Simulation summary

Cl1 Li1 P1 Y1 (#160), +2.25% biaxial (0001) strain at constant perpendicular cell length
functional: PBE+D3(BJ)
remark: doubtful
hole effective mass (harmonic mean over directions): 2.034 m0

Cs1 I2 In1 (#164)
functional: DFT (PBE)
a: 5.176 Å
lattice constant c: 8.931 Å
density: 4.019 g/cm3
average nearest-neighbor distance: 3.663 Å